First-principles data

| Crystal | Symmetry | Method | Cell volume per atom [Å3/atom] |
|---|---|---|---|
| AgPSe | Pnma | r²SCAN | 22.8 |
| CuGdMg2Mo6O16 | P3m1, No. 156 | r²SCAN+U | 11.6 |